Calculated properties

C₆H₁₂N₂S₄ (P-1) by rVV10 -> V/N 11 Å^3/atom
LaZn₃Al intermetallic (I4mm), 4 GPa by r2SCAN -> V/N 19 Å^3/atom